First-principles data

Hf2S2SeTe (P3m1) was studied in DFT (LDA), where its near-Fermi-level density of states (DOS, window half-width ≈ 0.2 eV) equals 0.415 states/eV per atom.
MgCuO2 (P-6m2) was studied in PBEsol+D3 (remark: doubtful: a missing or small moment may come from starting with too little spin, or none), where its near-Fermi-level density of states (DOS, window half-width ≈ 0.2 eV) equals 0.453 states/eV per atom and its average Fermi velocity equals 2.880 10⁵ m/s.